Au<sub>2</sub>CdF<sub>8</sub> (C2/m, monoclinic), on the lattice of MgAu2F8 by DFT-HSE06 -> calculated bandgap 3.73 eV
ordered Al<sub>0.5</sub>In<sub>0.5</sub>P (Pmn2<sub>1</sub>, orthorhombic) by evGW@r²SCAN -> calculated bandgap 2.47 eV; vs experiment: Al0.5In0.5P (alloy, F-43m): smallest direct gap 2.61 eV (film, 6e+17 carriers per cm³, p-type cladding layer in laser structure, photoreflectance)
Sn2GeSi (P-4m2), at 4 GPa by r²SCAN0 -> calculated bandgap 1.41 eV
Ag<sub>5</sub>Ba (F-43m, cubic) by PBEsol+D3(BJ) -> calculated bandgap 0.00 eV
AlYCd (P6<sub>3</sub>/mmc, hexagonal) by HSEsol+SOC -> calculated bandgap 0.00 eV
KSeO2F (P21/m), +0.8% uniaxial strain along [100] by evGW0@r²SCAN -> calculated bandgap 7.54 eV
SnZn<sub>2</sub>SiSb<sub>4</sub> (I-4, tetragonal) by B3PW91 -> calculated bandgap 1.12 eV
Ba2Mg2Bi2O (P63/mmc) by N12-SX -> calculated bandgap 1.11 eV
La<sub>4</sub>O (Pm-3m, cubic), -1.6% biaxial strain in the (110) plane by DFT-HSE06 -> calculated bandgap 0.00 eV
SiC<sub>2</sub>P<sub>4</sub> (Pn-3m, cubic) by DFT-HSE06 -> calculated bandgap 0.00 eV
ZrTiV2Si2 (P4mm), on the lattice of ZrTiTa2Si2 by DFT-HSE06 -> calculated bandgap 0.00 eV
MoSrF<sub>6</sub> (P312, trigonal) by DFT-PBEsol -> calculated bandgap 0.00 eV